Computed values

According to r2SCAN+rVV10, CeNdS2 [R-3m] (remark: 4f moments left out) has a net moment of 0.00 μB per atom.